Calculated properties

PdAu<sub>2</sub>O<sub>4</sub> in P4/ncc, #130 (at 300 K) was studied in DFT (r2SCAN) (remark: metallic, and in good metals electrons carry most of the heat; the lattice part leaves out scattering by electrons, so may be too high), where its lattice thermal conductivity (k<sub>L</sub>) equals 16 W m-1 K-1, its phonon thermal conductivity of the isotopically pure crystal equals 16 W m-1 K-1, its lattice thermal conductivity κ<sub>L</sub> for 100 nm grains equals 9.5 W m-1 K-1, its lattice thermal diffusivity α<sub>L</sub> equals 6.4 mm²/s, its C<sub>V</sub> per unit volume equals 2.50 MJ/(m³ K) and its heat-capacity-weighted mean anharmonic linewidth relative to frequency (%) equals 0.68.